Simulation summary

At the RPA@r²SCAN level, V2AuCu (P4mm) shows an energy of formation of 0.00 eV per atom.
At the WC level, Nb5Pt3 (Cmmm, #65) shows a density of states within about 0.2 eV of the Fermi level of 0.753 states/eV per atom.
At the SevenNet-0 (machine-learned potential) level, Sr2ZrPbO6 (Pm) shows an energy of formation of -2.45 eV per atom.
According to MACE-MPA-0 (machine-learned potential), KFePb2O6 (R3) (remark: not the ground state; doubtful: it relaxed to a cell whose proportions differ from the given one's by over 8%) has a lowest optical phonon at the zone centre (negative if imaginary) of 87.40 cm⁻¹.